Computed values

Within DFT (LDA), NbO2 [Pnma] is found to have a density of electronic states g(E) within roughly 0.4 eV on either side of the Fermi level of 0.557 states/eV per atom.